Calculated properties

Q: What does PBEsol give for a lead substitutional on tin (Pb_Sn) in wurtzstannite CZTS (1 of 4 replaced)?
A: The substitution energy is 0.90 eV.